First-principles data

MoZn4In8Sn3P15O [Pm] by HSE06 hybrid DFT -> theoretical bandgap energy 0.12 eV
Ta3W4C3 (tantalum tungsten carbide) [I4/mmm] by r2SCAN meta-GGA -> modulus of elasticity in shear 184 GPa, elastic modulus (E) 465 GPa
LiSrBiMoO6 [Pna21] by r2SCAN meta-GGA -> volumetric mass density 5.01 g/cc, E_hull (compound itself excluded from the hull) 51 meV atom⁻¹, E_coh 5.09 eV atom⁻¹
ZrZnAs2 (zirconium zinc arsenide) [Pmmn] by r2SCAN meta-GGA -> volumetric mass density 6.82 g/cc, E_hull (compound itself excluded from the hull) 52 meV atom⁻¹, E_coh 3.95 eV atom⁻¹, electronic DOS g(EF) 0.28 per eV per atom
MgCdGeTe4 [I-4] by r2SCAN+rVV10 -> volumetric mass density 5.21 g/cc, E_hull (compound itself excluded from the hull) 39 meV atom⁻¹, E_coh 2.89 eV atom⁻¹
HgAl2O4 (mercury aluminum oxide) [Fd-3m] by r2SCAN+rVV10 -> volumetric mass density 7.04 g/cc, E_hull (compound itself excluded from the hull) 102 meV atom⁻¹, E_coh 5.24 eV atom⁻¹
monoclinic CaSi2O5, H interstitial by r2SCAN meta-GGA -> single-atom hydrogen binding energy in the host -2.54 eV, partial atomic volume of a single added H atom 14.9 Å3, total magnetic moment of the cell with one extra H atom relative to the pristine cell 1 μB
FeAlN2 [I-42d] by r2SCAN meta-GGA -> V/N 10.8 Å3/atom